Simulation summary

We ran LDA (VWN) on Ir2Pt in Immm and found that its density of states within about 0.2 eV of the Fermi level is 1.241 states/eV per atom and its mean Fermi velocity is 4.610 10⁵ m/s.
We ran MS2 on Ru2Ir3Ag in P4/mmm and found that its density of states within about 0.2 eV of the Fermi level is 0.815 states/eV per atom.
When Al3NiW2 in R-3m, rhombohedral (-1.5% strain applied along the [0001] axis) is calculated with OFR2, the density of states within about 0.2 eV of the Fermi level is 0.400 states/eV per atom, the energy relative to the unstrained cell is 4.260 meV/atom and the uniaxial stress, positive in tension is -6.638 GPa.
When PtNiSi in F-43m (on the lattice of PtPdSi) is calculated with WC (remark: doubtful), the density of states within about 0.2 eV of the Fermi level is 0.594 states/eV per atom, the mean Fermi velocity is 5.129 10⁵ m/s and the largest spin moment on one atom is 0.000 μB.
We ran HSE06 hybrid DFT on ordered YCo2Al0.5Ga1.5 in Amm2, orthorhombic (cell parameters taken from Y2Rh4AlGa3) and found that its density of states within about 0.2 eV of the Fermi level is 0.361 states/eV per atom.
When MoTi2NbB4 in Amm2, orthorhombic (cell parameters taken from NbW2MoB4) is calculated with DFT (PBEsol), the density of states within about 0.2 eV of the Fermi level is 0.301 states/eV per atom.
We ran DFT (PBEsol) on ordered Hf0.5Zr0.5TaGe in I4mm, tetragonal (+0.5% strain applied along the [110] axis) and found that its density of states within about 0.2 eV of the Fermi level is 0.461 states/eV per atom, its energy relative to the unstrained cell is 0.499 meV/atom and its uniaxial stress, positive in tension is 1.629 GPa.
We ran DFT (PBEsol) on beryllium in P63/mmc, hexagonal and found that its density of states within about 0.2 eV of the Fermi level is 0.069 states/eV per atom, its Drude plasma energy (mean over directions) is 5.728 eV, its Drude plasma energy (in the basal plane) is 6.086 eV, its Drude plasma energy (along c) is 4.935 eV, its resistivity times mean free path, ρλ (mean over directions) is 18.89 10⁻¹⁶ Ω m² and its resistivity times mean free path, ρλ (in the basal plane) is 17.22 10⁻¹⁶ Ω m².